Calculated properties

compound  symmetry  system  theory  result
PdS2O5  C2/c  +2.4% biaxial strain in the (010) plane  evGW0@r2SCAN  calculated bandgap energy 3.41 eV
Cd3SbI3  Pm-3m  -  DFT (r2SCAN)  crystallographic density Dx 6.111 g cm⁻³; mean nearest-neighbour (NN) spacing 3.055 Å; cell parameter a 6.111 Å; avg. NN distance at the I site (4 neighbors) 3.055 Å